Calculated properties

HISS gives a C interstitial (C<sub>i</sub>) in beta-silicon nitride in #176 (total magnetization (μB): 1 for q = -1, 0 for q = -2, metastable minimum for q = -1) (remark: other motions may carry the capture; such barriers missed their lab check, and real ones can be far lower) a nonradiative electron capture barrier in the Marcus approximation, charge state -1 before capture of 0.43 eV.
HISS predicts that an Au interstitial (Au<sub>i</sub>) in monoclinic hafnium oxide in #14 (total magnetic moment 1 μB for q = 0 and 0 μB for q = -1) (remark: one charge is never the lowest (negative U); one vibration describes it poorly; the host also self-traps holes; such barriers missed their lab check, and real ones can be far lower) has a Marcus barrier for hole capture in charge state -1 of 1.23 eV.
r2SCAN meta-GGA gives O-site S (SO) in α-alumina in #167 (total magnetic moment 0 μB for q = +4 and 1 μB for q = +3) (remark: it has rearranged away from the named sites; one charge is never the lowest (negative U); an unsure charge correction; the carrier changes its orbital on the way; such barriers missed their lab check, and real ones can be far lower) a nonradiative electron capture barrier in the Marcus approximation, charge state +4 before capture of 0.45 eV, a classical h⁺ capture barrier (CCD curve crossing, q<sub>initial</sub> = +3) of 0.00 eV and a Marcus barrier for hole capture in charge state +3 of 0.00 eV.
HSE06 hybrid DFT predicts that an As–vacancy defect pair (AsSi–VC) in 4H-silicon carbide in #186 (hexagonal Si site plus cubic (k) C site, M(q = +3) = 0 μ_B, M(q = +2) = 1 μ_B) (remark: the pair isn't bound at some charges; such barriers missed their lab check, and real ones can be far lower) has a nonradiative electron capture barrier in the Marcus approximation, charge state +3 before capture of 1.65 eV, a classical h⁺ capture barrier (CCD curve crossing, q<sub>initial</sub> = +2) of 0.03 eV and a Marcus barrier for hole capture in charge state +2 of 0.03 eV.